{"formula": "cadmium germanium phosphide chalcopyrite", "case": "-0.5% [001] uniaxial strain", "xc": "PBEsol", "total energy per atom referenced to zero strain [meV atom⁻¹]": 0.101, "uniaxial tensile stress (negative in compression) [GPa]": -0.289}
{"formula": "CaMnCr₄Se₈", "sg": "F4̄3m", "xc": "MACE-MPA-0 (machine-learned potential)", "longitudinal wave velocity of the polycrystalline aggregate [km/s]": 4.227, "polycrystalline transverse sound velocity [km/s]": 1.871, "Debye temperature derived from elastic moduli [K]": 219.9}